{"formula": "Sc4Se3STe2", "sg": "Cm", "xc": "hybrid DFT (HSE06)", "calculated band gap [eV]": 0.89}
{"formula": "AuRbS₂ (101) surface", "sg": "P4/mbm, No. 127", "case": "14.5 Å thick layer", "xc": "HSE12s", "ionization energy [eV]": 4.78}
{"formula": "LaPd2Sb2", "sg": "P4/nmm", "xc": "MACE-MPA-0 (machine-learned potential)", "formation energy [eV per atom]": -0.90}
{"formula": "NbScMg₂O₆", "sg": "R3, No. 146", "xc": "hybrid DFT (HSE06)", "calculated widest gap near the Fermi level [eV]": 5.403, "calculated gap between filled and empty levels [eV]": 5.403}
{"formula": "Rh₄ZrLa₂Sb₃", "sg": "P-4m2, No. 115", "case": "substitutional Pb on the Sb site (5-fold site), 1 of 9 replaced", "xc": "DFT-PBEsol", "remark": "doubtful: it relaxed to a cell whose proportions differ from the given one's by over 8%", "density of states within about 0.4 eV of the Fermi level [states/eV per atom]": 0.716}
{"formula": "CrCaO₃", "case": "film with its surfaces parallel to the (001) planes, approx. thickness 8 Å, Se instead of the outermost O", "xc": "hybrid DFT (HSE06)", "largest spin moment on one atom [μB]": 2.487}
{"formula": "ordered PtSe₁.₈Te₀.₂", "sg": "P3m1, No. 156", "case": "neutral Se-on-Pt antisite defect (site 3 of 5), pure-element reservoirs, 60-atom supercell", "xc": "r2SCAN+D3(BJ)", "formation energy [eV]": 1.98}
{"formula": "cubic barium stannate", "sg": "Pm-3m, No. 221", "case": "substitutional Nb on the Ba site, 1 of 8 replaced", "xc": "hybrid DFT (HSE06)", "remark": "doubtful", "net spin moment of the cell [μB]": 1.998, "largest spin moment on one atom [μB]": 1.402}
{"formula": "Fe₂MnSi", "sg": "Fm-3m, No. 225", "xc": "hybrid DFT (HSE06)", "remark": "doubtful: the run may have ended in a false, metastable or unconverged electronic or spin state", "density of states within about 0.4 eV of the Fermi level [states/eV per atom]": 0.616, "spin polarisation near the Fermi level [%]": -50.44, "largest spin moment on one atom [μB]": 2.885}
{"formula": "Cs6Fe2O5", "sg": "Cm", "xc": "DFT-PBEsol", "calculated widest gap near the Fermi level [eV]": 1.317, "calculated gap between filled and empty levels [eV]": 1.317}
{"formula": "AgIr₂Mg₃ (110) surface", "sg": "P4/mmm, No. 123", "case": "9.0 Å thick layer", "xc": "DFT-PBEsol", "density of states within about 0.2 eV of the Fermi level [states/eV per atom]": 0.542}
{"formula": "Sn₂CuAu₂Ni (001) surface", "sg": "Immm, No. 71", "case": "12.7 Å thick layer", "xc": "DFT-PBEsol", "remark": "doubtful", "density of states within about 0.2 eV of the Fermi level [states/eV per atom]": 0.559}
{"formula": "BaPtZn", "sg": "P63/mmc", "case": "neutral Zn vacancy, 24-atom cell, from the pure elements", "xc": "DFT (r2SCAN)", "formation energy [eV]": 1.06}
{"formula": "Cu₅Ni₆W", "sg": "Cmmm, No. 65", "xc": "SevenNet-l3i5 (machine-learned potential)", "volume [Å³ per atom]": 11.7}
{"formula": "AlBN₂", "sg": "P-4m2, No. 115", "case": "neutral Al vacancy, pure-element reservoirs, 32-atom supercell", "xc": "DFT-PBEsol", "remark": "doubtful", "formation energy [eV]": 7.27}
{"formula": "PtNi₅Fe", "sg": "Imm2, No. 44", "xc": "DFT (r2SCAN)", "magnetic moment [μB per atom]": 0.98}